First-principles data

Ti3VO6 (R3, No. 146); PBEsol; enthalpy of mixing ΔH_mix from the R-3c end members V2O3 and Ti2O3: -9.311 meV per atom; Poisson's ratio (Voigt–Reuss–Hill average): 0.331; polycrystalline longitudinal elastic wave velocity v_l: 8.491 km s⁻¹; v_t (polycrystal): 4.271 km s⁻¹; Debye temperature (elastic): 660.8 K